Task: estimate the rev-vdW-DF2 result for MoOCl₄(ads) → MoOCl₃(ads) + Cl(ads) on Mo(110) at an O precoverage of 5.3 nm⁻² (1.12 nm² surface supercell) (remark: this method missed its lab check on clean surfaces' barriers; the layer rearranges into a higher form than its reference, and a lower one may exist).
Answer: transition-state energy relative to the gas-phase reactant -4.95 eV

Q: What does r2SCAN+rVV10//rev-vdW-DF2 give for the splitting of surface-bound N₂H₄ into 2 surface-bound NH₂ fragments on rhodium(111) with a pre-existing chlorine coverage of 6.0 atoms per nm² (1.01 nm² surface supercell) (remark: the same calculation in rev-vdW-DF2 missed its lab check on clean surfaces' barriers; the barrier may be too low, as DFT didn't follow the whole path; any barrier to entering the layer is left out; the slab's lower magnetic state isn't used)?
A: The transition-state energy relative to the gas-phase reactant is -1.07 eV.

Q: What does r2SCAN+rVV10//rev-vdW-DF2 give for the reaction Ir(EtCp)(cod)* → Ir(cyclo[C(CHCH3)CHCHCHCH])(cod)* + H* on Ir(111) precovered with 5.0 O per nm² (1.61 nm² cell, cod: 1,5-cyclooctadiene) (remark: the same calculation in rev-vdW-DF2 missed its lab check on clean surfaces' barriers; any barrier to entering the layer is left out)?
A: The transition-state energy relative to the gas-phase reactant is -1.01 eV.

Task: estimate the RPBE//rev-vdW-DF2 result for the reaction NH3* → NH2* + H* on Ru(0001) precovered with 0.6 cymene per nm² (1.59 nm² cell, cymene: p-cymene) (remark: any barrier to entering the layer is left out).
Answer: transition-state energy relative to the gas-phase reactant 0.82 eV

Task: estimate the optB88-vdW//rev-vdW-DF2 result for SiH₃Cl* → SiH₂Cl* + H* on O-precovered, Si-terminated tetragonal MoSi₂(112) (12.1 O/nm²) (1.24 nm² surface supercell) (remark: the same calculation in rev-vdW-DF2 missed its lab check on clean surfaces' barriers; the layer has a lower arrangement that the search missed; the surface itself rearranges; may include a further rebuilding of the surface).
Answer: transition-state energy relative to the gas-phase reactant 0.74 eV

Q: What does r2SCAN+rVV10//rev-vdW-DF2 give for the reaction AlH2(acac)* → AlH(acac)* + H* on Al-terminated θ-CuAl2(001) (acac: acetylacetonate) (remark: the same calculation in rev-vdW-DF2 missed its lab check)?
A: The transition-state energy relative to the gas-phase reactant is -1.68 eV.